[DFT-r2SCAN] MgAg2GeS4(100) surface (I-4), 5.6 Å thick: valence band maximum below the vacuum level = 5.92 eV
[HISS] ordered CdSe0.5Te0.5(010) surface (Cm), 8.9 Å thick: valence band maximum below the vacuum level = 6.29 eV
[DFT-r2SCAN] ordered Hg0.5Mg0.5Te(11-20) surface (R3m), 6.9 Å thick: valence band maximum below the vacuum level = 5.47 eV
[DFT-r2SCAN] Ag3BrI2 (Imm2), (100) surface, 11.3 Å film: valence band maximum below the vacuum level = 6.11 eV
[DFT-PBEsol] Li2Cu2TiS4(001) surface (I-42m), 16.8 Å thick: valence band maximum below the vacuum level = 3.81 eV
[DFT-HSE06] Al2BP3(100) surface (Imm2), 3.6 Å thick: valence band maximum below the vacuum level = 6.31 eV
[HSE12] rutile SnO2 (P42/mnm), (101) surface, 10.7 Å film: valence band maximum below the vacuum level = 8.65 eV [experiment: SnO2 (P42/mnm): ionisation energy = 8.6 eV]
[DFT-r2SCAN] Pb3SSe2(010) surface (P21/m), 8.5 Å thick: valence band maximum below the vacuum level = 4.75 eV
[PBEsol+D3(BJ)+U] MgHgZnS3 (Imm2), (010) surface, 8.0 Å film: valence band maximum below the vacuum level = 5.83 eV
[HISS] In5P2As2Sb(010) surface (Cm), 4.3 Å thick: valence band maximum below the vacuum level = 5.76 eV
[HISS] Ga2AlB2P5 (Cm), (010) surface, 3.5 Å film: valence band maximum below the vacuum level = 6.35 eV
[optB88-vdW] germanium(100) surface (P43212), 14.8-Å-thick slab passivated with hydrogen: valence band maximum below the vacuum level = 5.02 eV
[LDA+U] K2NiO2 (I4/mmm), (110) surface, 11.1 Å film: valence band maximum below the vacuum level = 4.21 eV
[optB88-vdW] CsLuTe2(11-20) surface (P63/mmc), 11.0 Å thick: valence band maximum below the vacuum level = 4.01 eV
[TASK] Li2TlCl3, film, in (010) orientation,, thickness t ≈ 8 Å (ordered-cell indices): valence band maximum below the vacuum level = 6.54 eV
[rVV10] ScBiTe3 (R3m), nanosheet, 1-layer-thick film (remark: doubtful): valence band maximum below the vacuum level = 5.95 eV